Calculated properties

We ran DFT (LDA) on MgBi2SnO6 (space group No. 146) and found that its CBM effective mass is 0.85 m0. We ran DFT-PBEsol on Cu2Cd3P10 (space group R3m) (+1% uniaxial strain along [1-100]) (remark: doubtful) and found that its CBM effective mass is 0.22 m0. When wurtzite CdSe (space group P63mc) (+2.4% biaxial strain in the (0001) plane) is calculated with DFT-r2SCAN, the CBM effective mass is 0.09 m0. Measurements on unstrained CdSe (P63mc) find an electron mass of 0.13 m_e (mean value). When PbHgI4 (space group No. 156) is calculated with optB88-vdW+U, the CBM effective mass is 0.57 m0.